Calculated properties

With r²SCAN with HSE06 band edges, we obtain for Cr in contact with In2AsP(110) (remark: this method failed a lab check: a barrier's change between two contacts on one III–V crystal; this method failed a lab check: a barrier's change between two nitrides or other such compounds on Si or Ge) a barrier height Φ_Bn of -0.15 eV and a barrier height Φ_Bp of 0.90 eV.